HSE06 hybrid DFT run on Ta2Ti2VN5 (P-6m2) finished: calculated band gap E_g = 0.00 eV
r2SCAN meta-GGA run on hexagonal InCu (P6_3/mmc), under 10 GPa finished: calculated band gap E_g = 0.00 eV
rev-vdW-DF2 run on Sn2TiSe4S2 (C2/m) finished: calculated band gap E_g = 0.00 eV
GGA-PBEsol run on InTeS (Cmcm) finished: calculated band gap E_g = 0.00 eV